Calculated properties

When a surface Rh atom (bonded to H and 9 Rh, and to Si of the adsorbate; 0.1 Å above the adsorbate-free surface's top heavy atom; one of 4 alike) beside reacted Si2H6 (split into H2Si2 (on Rh) and 4 × H (on Rh)) on pristine Rh(111) (coverage 1.01 per nm²) is calculated with r2SCAN ΔSCF on r2SCAN+rVV10 geometries (remark: its lab check passed, but had no case like this; other products may be lower), the binding energy Eb of the rhodium 3d5/2 level with respect to the Fermi energy after calibration to one experimental line is 307.01 eV, the Rh 3d5/2 CLS relative to the substrate component is -0.21 eV, the initial-state contribution to the Rh 3d5/2 core-level shift relative to the substrate peak is -0.46 eV and the final-state relaxation term in BE(Rh 3d5/2) − BE(substrate Rh 3d5/2) is 0.25 eV.
When a free-standing (001) slab of polar orthorhombic (Pca21) Hf₀.₅Zr₀.₅O₂ with 6 cation layers (polar axis c, Hf and Zr in alternate planes, 1×2 cell, with 2 × (OH⁻ added on the positive face and H⁺ added on the negative face) per 53 Å² cell) is calculated with LDA on r2SCAN+rVV10 geometries (remark: not checked against measurements), the E_surf (mean of both faces, relative to the crystal and free H2O at 0 K) is 1.25 J/m², the energy with respect to the bulk monoclinic (P21/c) phase and isolated H₂O at 0 K is 387.6 meV per cation and the energy of the parent bulk crystal relative to the bulk monoclinic (P21/c) phase is 43.9 meV per cation.